{"compound": "cation–anion codoped Pca2₁ HfO2 (V on 6.25% of cation sites, N on 3.12% of anion sites)", "system": "zero stress, single Hf30V2O62N2 SQS, single domain, axis 1 ∥ long axis, axis 3 ∥ P (fluorite reference)", "method": "r2SCAN+rVV10", "frozen-ion piezoelectric constant e33 [C/m²]": 0.65, "internal-strain part of the piezoelectric stress constant e33 [C/m²]": -2.36, "clamped-ion C33 [GPa]": 454}